{"formula": "bromellite (BeO)", "case": "hydrogen interstitial defect (H(i)), q = +1", "xc": "hybrid DFT (HSE06)", "remark": "its small supercell probably lowers the symmetry; rough, as an atom is too loosely held to be harmonic", "minimum principal value of the onsite force-constant tensor Φ_ii of the hydrogen atom [eV/Å²]": 1.3, "on-site IFC of H (intermediate axis) [eV/Å²]": 1.3, "on-site force constant of H along the stiffest direction [eV/Å²]": 56.0}
{"formula": "wurtzite AlN", "sg": "P63mc", "case": "H on N's site, neutral, H relaxed off the site, like an interstitial beside a vacancy", "xc": "DFT (PBEsol)", "minimum principal value of the onsite force-constant tensor Φ_ii of the hydrogen atom [eV/Å²]": 3.5, "on-site IFC of H (intermediate axis) [eV/Å²]": 4.2, "on-site force constant of H along the stiffest direction [eV/Å²]": 16.0}
{"formula": "hexagonal GaN", "case": "hydrogen interstitial defect (H(i)), q = +1", "xc": "DFT (r2SCAN)", "remark": "rough, as an atom is too loosely held to be harmonic", "minimum principal value of the onsite force-constant tensor Φ_ii of the hydrogen atom [eV/Å²]": 1.2, "on-site IFC of H (intermediate axis) [eV/Å²]": 1.2, "on-site force constant of H along the stiffest direction [eV/Å²]": 44.9}
{"formula": "diamond-cubic Ge", "sg": "Fd-3m", "case": "hydrogen interstitial defect (H(i)), q = -1", "xc": "hybrid DFT (HSE06)", "remark": "from a small supercell, whose images affect the defect strongly", "minimum principal value of the onsite force-constant tensor Φ_ii of the hydrogen atom [eV/Å²]": 2.1, "on-site IFC of H (intermediate axis) [eV/Å²]": 2.1, "on-site force constant of H along the stiffest direction [eV/Å²]": 7.5}
{"formula": "cubic GaP", "case": "hydrogen at the phosphorus position (H(P)), q = +2, with off-site relaxation of the hydrogen atom", "xc": "hybrid DFT (HSE06)", "remark": "rough, as an atom is too loosely held to be harmonic", "minimum principal value of the onsite force-constant tensor Φ_ii of the hydrogen atom [eV/Å²]": 1.1, "on-site IFC of H (intermediate axis) [eV/Å²]": 1.1, "on-site force constant of H along the stiffest direction [eV/Å²]": 8.9}
{"formula": "beta-SiC", "case": "hydrogen at the carbon position (H(C)), charge state +1, H relaxed off-center, resembling an interstitial–vacancy pair", "xc": "DFT (PBEsol)", "remark": "from a small supercell, whose images affect the defect strongly", "minimum principal value of the onsite force-constant tensor Φ_ii of the hydrogen atom [eV/Å²]": 2.4, "on-site IFC of H (intermediate axis) [eV/Å²]": 2.9, "on-site force constant of H along the stiffest direction [eV/Å²]": 8.1}